compound  theory  remark  energy barrier for migration along [001] of the pair formed by Ge on an Au site and an Au vacancy [eV]  energy barrier for migration along [1-30] of the pair formed by Ge on an Au site and an Au vacancy [eV]  activation energy for migration of the Ge interstitial or interstitialcy along [001] [eV]  activation energy for migration of the Ge interstitial or interstitialcy along [1-30] [eV]
grain boundary diffusion of Ge along the Σ5 (310)[001] symmetric tilt grain boundary in fcc Au  DFT (PBEsol)  the same calculation in r2SCAN missed its lab check  0.75  0.75  0.45  1.05